{"formula": "BPN2F2", "sg": "P21", "xc": "r2SCAN meta-GGA", "total magnetic moment per atom [μB per atom]": 0.0}
{"formula": "Ra2PI", "sg": "R-3m", "xc": "r²SCAN+rVV10", "total magnetic moment per atom [μB per atom]": 0.0}
{"formula": "Th(AsO4)Cl", "sg": "P4/nmm", "xc": "r2SCAN meta-GGA", "total magnetic moment per atom [μB per atom]": 0.0}
{"formula": "SrBaSb2As", "sg": "Fmmm", "xc": "DFT (PBE)", "total magnetic moment per atom [μB per atom]": 0.0}